{"formula": "Rb2BeSiSe4", "sg": "Fddd", "xc": "DFT-r2SCAN", "bandgap (r2SCAN, SOC not included) [eV]": 2.76}
{"formula": "Cr₂YNaO₈", "sg": "I4̄m2", "xc": "DFT-r2SCAN", "bandgap (r2SCAN, SOC not included) [eV]": 2.44}
{"formula": "GaCs₂P₃O₁₀", "sg": "P2₁/c", "xc": "DFT-r2SCAN", "bandgap (r2SCAN, SOC not included) [eV]": 5.19}
{"formula": "AgCsB₂Br₈", "sg": "P3̄", "xc": "DFT-r2SCAN", "bandgap (r2SCAN, SOC not included) [eV]": 3.81}
{"formula": "ZnTl₂GeS₄", "sg": "I4̄2m", "xc": "DFT-r2SCAN", "bandgap (r2SCAN, SOC not included) [eV]": 1.01}
{"formula": "HgZnS2", "sg": "Pnma", "xc": "DFT-r2SCAN", "bandgap (r2SCAN, SOC not included) [eV]": 1.22}
{"formula": "C₁₃H₁₇NO₃", "sg": "Cc", "xc": "DFT-r2SCAN", "bandgap (r2SCAN, SOC not included) [eV]": 4.03}
{"formula": "BiCdCa₂P", "sg": "Cmc2₁", "xc": "DFT-r2SCAN", "bandgap (r2SCAN, SOC not included) [eV]": 0.76}
{"formula": "La₃PS₆", "sg": "Cmc2₁", "xc": "DFT-r2SCAN", "bandgap (r2SCAN, SOC not included) [eV]": 2.12}
{"formula": "Cs₃H₂Br", "sg": "P3̄m1", "xc": "DFT-r2SCAN", "bandgap (r2SCAN, SOC not included) [eV]": 3.09}
{"formula": "CaYO(BO3)", "sg": "Pnma", "xc": "DFT-r2SCAN", "bandgap (r2SCAN, SOC not included) [eV]": 4.95}
{"formula": "PTeSe₃", "sg": "P2₁/c", "xc": "DFT-r2SCAN", "bandgap (r2SCAN, SOC not included) [eV]": 0.92}
{"formula": "C12H14O2", "sg": "P-1", "xc": "DFT-r2SCAN", "bandgap (r2SCAN, SOC not included) [eV]": 2.48}
{"formula": "PbSr₄O₅", "sg": "I4", "xc": "DFT-r2SCAN", "bandgap (r2SCAN, SOC not included) [eV]": 3.15}
{"formula": "BaP₂S₆", "sg": "C2/c", "xc": "DFT-r2SCAN", "bandgap (r2SCAN, SOC not included) [eV]": 2.40}
{"formula": "BaMgBe2Cl8", "sg": "R-3", "xc": "DFT-r2SCAN", "bandgap (r2SCAN, SOC not included) [eV]": 5.79}
{"formula": "Al₃NaCs₂F₁₂", "sg": "R3̄m", "xc": "DFT-r2SCAN", "bandgap (r2SCAN, SOC not included) [eV]": 8.15}
{"formula": "C₉H₁₅N₃O₆S", "sg": "P1̄", "xc": "DFT-r2SCAN", "bandgap (r2SCAN, SOC not included) [eV]": 2.52}
{"formula": "ReK₃H₈", "sg": "I4̄2m", "xc": "DFT-r2SCAN", "bandgap (r2SCAN, SOC not included) [eV]": 2.75}
{"formula": "Ti₂Mg₂SrO₇", "sg": "Imm2", "xc": "DFT-r2SCAN", "bandgap (r2SCAN, SOC not included) [eV]": 2.62}
{"formula": "IrCsS₂", "sg": "R3̄m", "xc": "DFT-r2SCAN", "bandgap (r2SCAN, SOC not included) [eV]": 1.48}
{"formula": "C5H2Br2S3", "sg": "P21/c", "xc": "DFT-r2SCAN", "bandgap (r2SCAN, SOC not included) [eV]": 2.87}
{"formula": "pyridine iodine monochloride", "sg": "P2₁/m", "xc": "DFT-r2SCAN", "bandgap (r2SCAN, SOC not included) [eV]": 2.36}
{"formula": "Cu₂Na₃RbAs₂", "sg": "Pm", "xc": "DFT-r2SCAN", "bandgap (r2SCAN, SOC not included) [eV]": 0.61}